## NaTl₃Np₂Te₆ in C2/m, no. 12
r2SCAN+rVV10 results
distance to the next valence band of its spin: 0.08 eV

## NaCaSb in P-62m, no. 189
r2SCAN+rVV10 shifted to the HSE06 gap results
refractive index at long wavelengths: 2.91
electronic permittivity: 8.50
refractive index at 589 nm: 3.79
birefringence at long wavelengths: 0.009
birefringence at 589 nm: 0.401
onset of direct absorption at 1 per μm: 2.07 eV

## Rb₃Cd₂MnBr₉ in P-3m1, no. 164
r2SCAN+U+rVV10 results
energy above hull: 42 meV/atom
density: 4.38 g/cm³

## Mg₂In₂Bi in P-1, no. 2
r2SCAN+rVV10 results
field gradient Vzz (Mg): 0.17 ×10²¹ V/m²
field gradient's asymmetry (Mg): 0.55
quadrupole coupling size (Mg): 0.838 MHz
highest NQR line (Mg): 0.239 MHz
field gradient Vzz (In): 6.82 ×10²¹ V/m²
field gradient's asymmetry (In): 0.13